Task: estimate the r²SCAN result for LiRh3B in Pm-3m.
Answer: ΔHf -0.14 eV atom⁻¹

Task: estimate the r²SCAN result for Mn2Rh4AlSb in P4/mmm.
Answer: ΔHf -0.69 eV atom⁻¹

Q: What does r²SCAN give for LiLuSn in P6_3mc?
A: The volume is 21.8 Å^3/atom.

Q: What does r²SCAN give for DyPtSn in P-62m?
A: The bulk modulus is 122 GPa.